Calculated properties

* a-Al2O3 with 7.2 F/nm², reaction F* + MoOCl4 → Cl* + MoOFCl3, 1.11 nm² cell: rev-vdW-DF2//r2SCAN+rVV10 (remark: not checked against measurements; one patch of a glass that a learned potential made; the slab has a lower form) E(adsorbed products) − E(separated reactants) -0.15 eV, reaction energy between isolated reactants and isolated products 0.14 eV, ΔE_des (gaseous product) 0.29 eV
* elementary step NH(ads) + O(ads) → OH(ads) + N(ads) on Mo(110): rev-vdW-DF2 (remark: not checked against measurements) energy of reaction with all species adsorbed separately 0.92 eV
* dissociation of MoO2(HCl)(NH2)* into MoO2(NH2)* and HCl* on Mo/N-terminated β-Mo2N(001): r2SCAN+rVV10//rev-vdW-DF2 (remark: this method puts whole depositions too far uphill; a bond is so stretched that an adsorbate may be little more than its pieces) energy of reaction with all species adsorbed separately -0.12 eV
* elementary step CH3CHC* → CH2CHC* + H* over the silicon-terminated (021) facet of C49-phase TiSi2 (axis convention a < c < b): rev-vdW-DF2 (remark: not checked against measurements) energy of reaction with all species adsorbed separately -0.18 eV